Calculated properties

La2ZrS5 (Pnma, #62) by r²SCAN+rVV10 => shear elastic modulus 43 GPa, modulus of elasticity 110 GPa
LaLu2ScTe6 (Cmc2_1, #36) by DFT (r2SCAN) => shear elastic modulus 22 GPa, modulus of elasticity 54 GPa
FeTiTe (F-43m) by r²SCAN+rVV10 => shear elastic modulus 85 GPa, modulus of elasticity 217 GPa
Ca3MgTe4 (Pm-3m) by r²SCAN+rVV10 => shear elastic modulus 28 GPa, modulus of elasticity 69 GPa
Pb3Ga4Al6GeO20 (C2/m, #12) by DFT (r2SCAN) => shear elastic modulus 62 GPa, modulus of elasticity 159 GPa
KGaTe2 (I4/mcm, #140) by DFT (r2SCAN) => shear elastic modulus 13 GPa, modulus of elasticity 33 GPa
AuS (P2_1/c, #14) by r²SCAN+rVV10 => shear elastic modulus 22 GPa, modulus of elasticity 58 GPa
Ti4VC5 (I4/m) by DFT (r2SCAN) => shear elastic modulus 203 GPa, modulus of elasticity 489 GPa
Tl2SrSb4Si4O20 (Pc, #7) by r²SCAN+rVV10 => shear elastic modulus 58 GPa, modulus of elasticity 141 GPa
KBa3Bi3SnO12 (R-3m) by r²SCAN+rVV10 => shear elastic modulus 75 GPa, modulus of elasticity 189 GPa
Sb4TeSe5 (R-3m, #166) by r²SCAN+rVV10 => shear elastic modulus 22 GPa, modulus of elasticity 54 GPa
Ge3Te2Se (P-3m1, #164) by r²SCAN+rVV10 => shear elastic modulus 49 GPa, modulus of elasticity 115 GPa
Li6MgU2O7N2 (C2/m, #12) by DFT (r2SCAN) => shear elastic modulus 69 GPa, modulus of elasticity 169 GPa
MgZn7Pd2O10 (P-4m2) by DFT (r2SCAN) => shear elastic modulus 38 GPa, modulus of elasticity 104 GPa
MoRe3B4 (P3m1, #156) by DFT (r2SCAN) => shear elastic modulus 126 GPa, modulus of elasticity 334 GPa
K2NaAlH2F4 (I4/mmm, #139) by r²SCAN+rVV10 => shear elastic modulus 32 GPa, modulus of elasticity 78 GPa
CsCuO (Pnma) by r²SCAN+U => shear elastic modulus 8 GPa, modulus of elasticity 23 GPa
Be3GeP2S2 (P-4m2, #115) by DFT (r2SCAN) => shear elastic modulus 69 GPa, modulus of elasticity 166 GPa
Tl4CdZn5Te8 (C2, #5) by DFT (r2SCAN) => shear elastic modulus 17 GPa, modulus of elasticity 43 GPa
MgZnSe2 (Pmn2_1, #31) by r²SCAN+rVV10 => shear elastic modulus 22 GPa, modulus of elasticity 59 GPa
FeRu3Si6 (Pbcn, #60) by DFT (r2SCAN) => shear elastic modulus 131 GPa, modulus of elasticity 326 GPa
CoAsTe (P2_13, #198) by DFT (r2SCAN) => shear elastic modulus 93 GPa, modulus of elasticity 220 GPa
BaSn2P2 (R-3m, #166) by r²SCAN+rVV10 => shear elastic modulus 35 GPa, modulus of elasticity 84 GPa
Y5Os2Si (I4/mcm, #140) by DFT (r2SCAN) => shear elastic modulus 29 GPa, modulus of elasticity 76 GPa
CuGaCl4 (P-42c, #112) by r²SCAN+U+rVV10 => shear elastic modulus 9 GPa, modulus of elasticity 23 GPa
Sr8Mn7O22 (Cmce, #64) by r²SCAN+U => shear elastic modulus 49 GPa, modulus of elasticity 127 GPa
Sc2BiSb (R-3m, #166) by DFT (r2SCAN) => shear elastic modulus 38 GPa, modulus of elasticity 96 GPa
Co3BeSi4 (R-3m, #166) by DFT (r2SCAN) => shear elastic modulus 95 GPa, modulus of elasticity 247 GPa
Li2InBi (Fm-3m) by r²SCAN+rVV10 => shear elastic modulus 26 GPa, modulus of elasticity 62 GPa
SrTaN2 (R-3m) by DFT (r2SCAN) => shear elastic modulus 139 GPa, modulus of elasticity 337 GPa
Al2O3 (R-3, #148) by DFT (r2SCAN) => shear elastic modulus 129 GPa, modulus of elasticity 329 GPa; vs experiment: Al2O3 (corundum, R-3c): Young's modulus 400 GPa; Al2O3 (phase not stated): shear modulus 163 GPa (polycrystal, 298 K)
Rb2TiTe5 (I4/mcm, #140) by r²SCAN+rVV10 => shear elastic modulus 10 GPa, modulus of elasticity 26 GPa